DFT results

* C6H12CaO12Zn in C2/c: HSE06 calculated energy band gap of an isolated layer 6.36 eV